Calculated properties

| formula | symmetry | theory | result |
|---|---|---|---|
| Nb3WMo2 | Cm | GGA-PBEsol | Debye temperature Θ$_D$ from the average sound velocity 384.0 K |
| LaScV$_2$O$_8$ | I-4m2, no. 119 | r²SCAN | Debye temperature Θ$_D$ from the average sound velocity 454.9 K |
| NiAu$_2$Sn$_4$ | C2/m, no. 12 | GGA-PBEsol | Debye temperature Θ$_D$ from the average sound velocity 212.3 K |
| HfRuFeGa | F-43m, no. 216 | GGA-PBEsol | Debye temperature Θ$_D$ from the average sound velocity 369.0 K |
| Ca$_3$Y$_3$P$_3$TeS$_2$ | Cm, no. 8 | HSE | Debye temperature Θ$_D$ from the average sound velocity 391.4 K |
| Ga3Al2N3SbAs | Cm | PET-OMat-S (machine-learned potential) | Debye temperature Θ$_D$ from the average sound velocity 406.2 K |
| Pd$_4$MgAl$_3$ | Im-3m, no. 229 | r²SCAN | Debye temperature Θ$_D$ from the average sound velocity 352.4 K |
| ZnPbSe$_2$ | P4/mmm, no. 123 | LDA | Debye temperature Θ$_D$ from the average sound velocity 222.2 K; mixing energy relative to PbSe and ZnSe in the Fm-3m structure 152.0 meV/atom |
| La2PdNiCu | P21/m | GGA-PBEsol | Debye temperature Θ$_D$ from the average sound velocity 177.4 K |
| Ta$_4$Au | Fmmm, no. 69 | GGA-PBEsol | Debye temperature Θ$_D$ from the average sound velocity 218.2 K |
| W$_2$Ru$_2$Cu$_3$Ni | Fmmm, no. 69 | r²SCAN | Debye temperature Θ$_D$ from the average sound velocity 325.7 K |
| LaNi$_2$SbN | Cmcm, no. 63 | GGA-PBEsol | Debye temperature Θ$_D$ from the average sound velocity 338.9 K |